DFT results

| formula | space group | functional | remark | E_mix (ref. Cs2LiInCl6 and Cs2LiGaCl6, both P4/mmm) [meV per atom] |
|---|---|---|---|---|
| Cs4Li2InGaCl12 | No. 139 | PET-OMat-S (machine-learned potential) | doubtful: the cell and its end members may not have kept one structure | -1.441 |